Simulation summary

zincblende GaAs (F-43m), gallium–arsenic divacancy, charge +1, spin 1/2, about Cs symmetry, nucleus: As with 4 Ga at 2.45 to 2.47 Å, 4.08 Å from the atom with the most spin, mean of 2 alike / DD-PBE0 on HSE06 geometries (remark: sensitive to the k-mesh; the isotropic part lacks core polarization) / isotropic ⁷⁵As hyperfine coupling a 9.77 MHz / axial ⁷⁵As hyperfine coupling b (A∥ = a + 2b) 17.8 MHz